First-principles data

crystal & symmetry & theory & average first-shell bond length around the Zr site [angstrom] \\
\hline
ZrO$_2$ (zirconium oxide) & No. 12 & r²SCAN & 2.095 \\
TiZr$_5$ & No. 12 & r²SCAN & 3.252 \\